First-principles data

crystal	system	method	remark	result
amorphous HfO2 surface at a coverage of 6.7 OH per nm²	surface Hf atom (bonded to 6 O, and to O of the adsorbate; 3.0 Å below the adsorbate-free surface's top heavy atom) beside the adsorbed product of the step O-H* + MoO2Cl2 → O-MoO2Cl* + HCl, surface coverage 0.84 nm⁻²	PBEsol ΔSCF on r2SCAN+rVV10 geometries	its lab check passed, but had no case like this; one small patch, and a learned potential made the glass; the product may have lower forms; less sure for a transition metal in a compound	Hf 4f7/2 binding energy shift relative to the substrate peak 0.45 eV
amorphous SiO2 with 4.1 Si-CH3 per nm²	Hf atom (in a molecule with no bond to the surface; bonded to O and 11 C) of intact adsorbed Hf(MeCp)2Me(OMe), coverage 0.69 per nm²	PBEsol ΔSCF on r2SCAN+rVV10 geometries	not checked against measurements; one small patch, and a learned potential made the glass; less sure for a transition metal in a compound	core-level Hf 4f7/2 binding-energy shift (relative to Hf bonded to O and 11 C in gaseous Hf(MeCp)2Me(OMe)) -0.77 eV